r²SCAN run on monoclinic CaAu2(SO4)4 (space group C2/m, #12) finished: frequency of the highest polar LO mode = 1351 cm-1
r2SCAN+rVV10 run on hexagonal K6MnS4 (space group P6_3mc, #186), temperature: 300 K finished: frequency at 50% cumulative lattice thermal conductivity for 100 nm grains = 40 cm-1, frequency at 90% cumulative lattice thermal conductivity for 100 nm grains = 120 cm-1